Calculated properties

* LuNbCo4 in F-43m: MACE-MPA-0 (machine-learned potential) lowest optical-branch frequency at the BZ center (negative for an imaginary mode) 104.0 cm⁻¹
* Mn2STe in I-42d: PBEsol (remark: not the ground state) heat of formation -0.09 eV/atom